wurtzite-structure GaN containing 16.7 at.% zinc and 16.7 at.% silicon relative to total cations, Ga32Zn8Si8N48 SQS (one configuration), (0001) film strained biaxially by 0%, homogeneous +P to -P or reverse switching through the layered hexagonal structure / r²SCAN+rVV10 / volume per cation at the transition state: 21.57 Å^3 / (c/a)_TS: 1.596 / computed energy band gap (at the transition state): 1.9 eV
reactant complex of the gas-phase reaction Ru(acac)2(CO) + C6H5OH → RuH(OC6H5)(acac)2(CO), singlet; second reactant: a molecular model of a phenolic hydroxyl; surface modeled: an oxidised carbon mask, or a resist; acac: acetylacetonate / ωB97X-D3(BJ) / scissile H–O bond distance: 0.97 Å / Mayer bond order for the hydrogen–oxygen bond that undergoes cleavage in the reaction: 0.92 / d(Ru–H) for the bond formed by the reaction: 2.56 Å / Mayer bond order of the Ru–H bond formed in the reaction: 0.02 / d(Ru–O) for the bond formed by the reaction: 2.27 Å / Mayer bond order of the Ru–O bond formed in the reaction: 0.22